Computed values

- PdAu₅Ga₂Bi₂ [P3m1]: LDA electronic DOS in a window of about ±0.2 eV centered on the Fermi energy 0.350 states/eV per atom
- LaCoAuGa₂ [P4/nmm]: r2SCAN+rVV10 cell volume per atom 18.7 A^3/atom
- CaTa₂O₆ [P4/mmm], on the lattice of SrTa2O6: r2SCAN GH 99.25 GPa, E_Hill 255.5 GPa, single-crystal elastic constant C11 427.1 GPa, single-crystal elastic constant C12 56.67 GPa, single-crystal elastic constant C13 104.4 GPa
- CuGaAs2Se6 [P-31c], on the lattice of CuGaP2Se6: HSE06+D3(BJ) calculated bandgap energy 0.79 eV
- GeF₄ [C2/c]: rVV10 effective mass of electrons 0.71 m0
- Au6GeSO8 [I41/amd]: MACE-MPA-0 (machine-learned potential) heat of formation -0.60 eV atom⁻¹
- FeI₃ [R3̄]: HSE06 calculated bandgap energy 1.48 eV
- B2 CoFe [Pm-3m]: PBEsol heat of formation -0.03 eV atom⁻¹
- Mn₃Co₄Al [Cmmm], +1.5% biaxial strain in the (001) plane: PBEsol lattice constant a 5.688 Å, b-axis lattice constant 11.37 Å, lattice parameter c 2.787 Å, density ρ 7.873 g/cm3, mean distance to the closest neighbouring atom 2.437 Å, shortest center-to-vertex distance in the Mn coordination polyhedron 2.428 Å
- Ca₂AsI [P3m1], +1.12% shear strain between [0001] and [1-100]: PBEsol (remark: doubtful) effective mass of electrons 0.72 m0
- Li2CrBr4 [C2/m]: HSE06 effective mass of electrons 1.70 m0
- Sc₃SiCP₂N [Pm]: HSE06 electronic DOS in a window of about ±0.2 eV centered on the Fermi energy 0.024 states/eV per atom
- SnSe, 2D form, +3% biaxial strain in its plane: r2SCAN (remark: doubtful: it relaxed to a cell whose proportions differ from the given one's by over 8%) electron affinity χ 3.30 eV
- ordered Ga₀.₄Al₀.₆P [Cm], +0.75% uniaxial strain along [100]: r2SCAN cell volume per atom 20.5 A^3/atom
- Mg3S2Se [P-4m2]: TASK calculated bandgap energy 5.08 eV
- RbMnS₂ [I4̄m2]: PBEsol (remark: not the ground state) electronic DOS in a window of about ±0.2 eV centered on the Fermi energy 0.469 states/eV per atom, average Fermi velocity 2.841 10⁵ m/s, spin polarisation near the Fermi level 98.09 %, GH 17.83 GPa, E_Hill 46.06 GPa, single-crystal elastic constant C11 60.84 GPa